Calculated properties

Task: estimate the GGA-PBE result for SnSi2O6 (C2).
Answer: ΔHf -2.3 eV per atom